Crystal  Space group  Case  Method  Remark  Electronic density of states near the Fermi level (within about 0.4 eV) [states/eV per atom]
BaLaTe2  R3m  Ca substituting for Ba, 1 in 7  DFT-r2SCAN  -  0.520
Ba6RhSb2  P31m  neutral barium vacancy defect (11-fold site), 27-site supercell  DFT-PBEsol  doubtful: a label or description may not fit the structure that was computed  0.770
Sn4GeSi9  Cm  neutral oxygen at an interstitial site, 42-site supercell  DFT (LDA)  doubtful: a reported test of magnetic order or of stability may not show what is said of it  0.131
Y6RhTe2  P31m  neutral native rhodium interstitial, 27-site supercell  r2SCAN+SOC  -  0.866
full-Heusler LiRhGa2  -  neutral rhodium vacancy defect, 64-site supercell  DFT-r2SCAN  -  0.332
BaCa2Mg  P4/mmm  indium atom occupying a magnesium lattice site, 1 out of 8  DFT-r2SCAN  -  1.109
Zr2AgAl2  P4/mbm  -  DFT-PBEsol  -  0.506
YNiZn4  P-6m2  gallium atom occupying a zinc lattice site (8-fold site), with 12.5% gallium  DFT-r2SCAN  -  0.463
Ti5Mo3Al4N4  P3m1  -  WC  -  0.548
lautite (CuAsS)  Pnma  -  WC  -  0.082
CaMg5Y4  P4/mmm  neutral yttrium-on-magnesium antisite defect (site 2 of 3), 40-site supercell  DFT-r2SCAN  -  0.972
Sc3Si5  P1  neutral silicon vacancy defect (6-fold site), 32-site supercell  DFT-PBEsol  -  0.371
NbRu2Al  Fm-3m  Sb substituting for Ru, 25% Sb  DFT-HSE06  -  0.284
Sc4Ge2N  I4/mmm  -  HSE03  -  0.598
L12 Pt3In  Pm-3m  Ge substituting for In, 1 in 8  DFT-HSE06  -  0.539
Sc4ZrCu  P4/mmm  Zn substituting for Cu, 1 in 4  DFT-PBEsol  -  1.336